DFT results

Crystal  Case  Method  Remark  Result
W-site Al in amorphous WN  site-averaged  r2SCAN  not checked against measurements; a learned potential made the glass  site-substitution energy against elemental bulk Al and W -0.72 eV
Pt(111) without adsorbates  one impact of a neutral 14.3 eV Xe atom, θ_i = 45° from the normal, impact parameters b_1 = 0.89 Å and b_2 = 1.11 Å (both top-layer Pt), T_s = 0 K, depth = 0 at the topmost host atom, negative above  r2SCAN molecular dynamics  one trajectory, not a mean  instantaneous projectile kinetic energy (t = 87.8 fs) 4.95 eV; instantaneous projectile kinetic energy (t = 95.7 fs) 4.66 eV; instantaneous projectile kinetic energy (t = 140.4 fs) 6.41 eV; instantaneous projectile kinetic energy (t = 182.4 fs) 6.55 eV; instantaneous projectile kinetic energy (t = 203.4 fs) 6.52 eV; instantaneous projectile kinetic energy (t = 245.5 fs) 6.46 eV
amorphous Si36O75H6 cell representing SiO2 with one OH per six silicon atoms  one CO2 molecule, passing through a ring of 10 Si and 10 O at one periodic cell's bottleneck, centred 2.44 Å from the nearest atom of the undisturbed structure, closest contact 2.59 Å between C of the gas and O of the glass  r2SCAN+rVV10  not checked against measurements; the glass is a bond-switching model  permeation energy barrier ΔE_perm (top of the easiest pathway through the glass, with the free gas as zero) 0.19 eV; migration energy E_m (deepest site to the peak of the lowest-barrier path across the glass) 0.72 eV; change in the permeation barrier due to zero-point motion 0.04 eV
cleavage of the Ge–O bond by H3PO4 in water for the Ge(OH)3-OSi(OH)3 cluster model of oxidized SiGe  1 M etchant, 3 more waters treated explicitly, associative channel  LC-ωPBE-D3(BJ)/SMD//B3LYP-D4  this method missed its lab check  relative free energy of the product complex (PC) at 25 °C, with the sum of the isolated reactants set to zero 12.4 kJ mol⁻¹